{"formula": "NbW3S8", "sg": "Pmm2, No. 25", "xc": "DFT-r2SCAN", "DOS near E_F (about ±0.4 eV) [states/eV per atom]": 0.220}
{"formula": "PbSi3CGe3", "sg": "Pmm2, No. 25", "case": "(100) plane strained biaxially by -1%", "xc": "DFT-PBEsol", "V/N [Å^3/atom]": 19.2}
{"formula": "CdCl2-type CoCl2", "sg": "R-3m", "case": "-2.25% biaxial strain in the (0001) plane", "xc": "rev-vdW-DF2", "frequency of the lowest Γ-point optical mode (negative values denote imaginary frequencies) [cm^-1]": 160.7}
{"formula": "Au4Co5Sn3", "sg": "P3m1, No. 156", "xc": "PW91", "net magnetization [Bohr magnetons per atom]": 0.46}